DFT results

r2SCAN+rVV10 gives the Ag(111)/WSSe monolayer (Se side down) contact an unrelaxed separation energy per unit area of 0.607 J/m², a monolayer–substrate separation of 2.89 Å, a WF of the contact of 4.62 eV and a shift of the vacuum level caused by the 2D overlayer of 0.117 eV.